| compound | symmetry | case | experiment | functional | remark | result |
|---|---|---|---|---|---|---|
| Pb3In2O5Se | P4/mmm | on the lattice of Ba3In2O5Se | - | HSE | - | calculated minimum direct energy gap 0.949 eV |
| aluminum tantalate | Cmcm | - | - | r²SCAN | - | heat of formation -3.05 eV per atom |
| Ag2Sn2SiGeSe8 | C2 | -3% biaxial strain in the (010) plane | - | r²SCAN | - | N(E) within ~0.4 eV of EF 0.364 states/eV per atom; ΔE vs. the undeformed cell 2.344 meV/atom; mean in-plane stress σ∥ (positive = tensile) -0.432 GPa |
| Zr₈Y | P6/mmm | - | - | HSE | doubtful: it includes the strain energy of another functional's geometry | heat of formation 0.02 eV per atom |
| Co₅Y₂Sb₂ | P4/mmm | - | - | MS-PBEl | doubtful: it includes the strain energy of another functional's geometry | heat of formation -0.15 eV per atom |
| InNa₃Cl₆ | R3 | - | - | PET-OMat-S (machine-learned potential) | - | average volume per atom 26.1 Å³/atom |
| Fe4Ir | I4/m | - | - | WC | - | average volume per atom 11.9 Å³/atom |
| ordered ZnSn₀.₅Si₀.₅O₃ | R3 | - | - | HSE | - | bulk modulus B0 232 GPa |
| CuErGe | P6₃/mmc | - | - | r²SCAN-L | - | net magnetic moment μ 0.94 μB per atom |
| Pb₃CdZr₅ | P6₃/mcm | under biaxial strain of +1% in the (0001) plane, other dimensions fixed | - | r²SCAN | - | mean nearest-neighbour distance 2.985 Å; shortest Cd nearest-neighbour distance 2.930 Å; longest center-to-vertex distance in the Cd coordination polyhedron 2.999 Å |
| bcc platinum | - | - | Pt (Fm-3m): band gap 0 eV (a metal, no gap) | HSE03 | - | calculated electronic band gap 0.00 eV |
| Cu₂SrSiTe₄ | I222 | - | - | optB88-vdW | - | calculated electronic band gap 0.00 eV |
| Pb5CdSe3Te3 | P3m1 | - | - | GGA-PBEsol | doubtful | average electron effective mass 0.16 m_0 |
| ordered Hg₀.₂₅Zn₀.₇₅S₀.₅Se₀.₅ | R3m | - | - | MACE-MPA-0 (machine-learned potential) | - | elastic stiffness coefficient c44 17.13 GPa; Voigt-Reuss-Hill Poisson ratio ν_VRH 0.328; polycrystalline longitudinal elastic wave velocity vl 3.861 km s⁻¹; vt (polycrystal) 1.952 km s⁻¹; elastic-constant Debye temperature TD 227.8 K |
| BaPdS2 | Cmcm | -3% biaxial strain in the (001) plane, other dimensions held | - | optB88-vdW | doubtful: the gap is so narrow that the bands may be inverted | direction-averaged hole mass mh (harmonic mean) 1.084 m_0 |
| Ba3GeO | Pm-3m | - | - | MACE-MPA-0 (machine-learned potential) | - | average volume per atom 31.4 Å³/atom |